Simulation summary

compound, system, method, remark, smallest eigenvalue of the on-site force-constant matrix of Ag [eV/Å²], on-site force constant of Ag along the intermediate principal axis [eV/Å²], maximum principal value of the onsite force-constant tensor Φii of the silver atom [eV/Å²]
4H-SiC, "Ag_Si center, 4H polytype, hexagonal (h) Si site, charge -1, 2 unpaired electrons", DFT-r2SCAN, "rough, as its electronic state depends on the k-points; the force constants are rough; sensitive to a small gap between the defect's levels", 10.4, 11.1, 13.4